Compound & Symmetry & Case & Functional & Remark & Result \\
\hline
MgZr$_{2}$Sn & P4/mmm, #123 & - & DFT (r2SCAN) & - & bulk elastic modulus 91 GPa \\
BBr$_{3}$ & P6$_{3}$/m, #176 & under an applied pressure of 3 GPa & HSE06+D3 & - & calculated bandgap energy 4.58 eV \\
MgCdSn2P2As2 & P1 & +3% uniaxial strain along [100] & hybrid DFT (HSE06) & - & maximum first-shell bond length around cadmium 2.683 Å; average transverse strain -1.039 % \\
Ca2VO3 & C2/m & - & TASK & - & net magnetic moment μ 0.00 μB per atom \\
TaTiWMo & F-43m & - & DFT (r2SCAN) & - & λ$_{ep}$ 0.786; conduction-electron mean free path at 300 K 4.128 nm \\
Cs$_{2}$GeS$_{3}$ & C2/m, #12 & - & hybrid DFT (HSE06) & - & calculated bandgap energy 3.55 eV \\
Ta2Al & I4/mmm & - & hybrid DFT (HSE06) & - & wavenumber of the lowest-lying optical phonon at the Brillouin zone centre (negative if imaginary) 141.8 cm⁻¹ \\
PdAg$_{3}$Zn$_{4}$ & P4/mmm, #123 & - & HISS & - & calculated bandgap energy 0.00 eV \\
HfAuZn$_{2}$ & F$\bar{4}$3m, #216 & - & LDA (VWN) & - & electronic DOS in a window of about ±0.2 eV centered on the Fermi energy 0.349 states/eV per atom; mean magnitude of the group velocity on the Fermi surface 6.749 10⁵ m/s \\
ScMo$_{5}$ & C2/m, #12 & (001) plane strained biaxially by -0.75% & hybrid DFT (HSE06) & - & electronic DOS in a window of about ±0.2 eV centered on the Fermi energy 0.542 states/eV per atom; strain energy per atom 2.355 meV/atom; ⟨σ$_{∥}$⟩ (tension positive) -3.209 GPa \\
Sr2RuGa & R3m & +1.5% biaxial strain in the (0001) plane, other dimensions held & DFT (r2SCAN) & without LO-TO splitting & maximum zone-center phonon frequency (no LO-TO splitting) 226 cm⁻¹ \\
Hf$_{3}$TiRh$_{2}$ & P4mm, #99 & - & hybrid DFT (HSE06) & - & atomic volume 17.8 Å3/atom \\